DFT results

According to r2SCAN+rVV10, CsCuSe4 [#19] has a volume of 28.6 A^3/atom.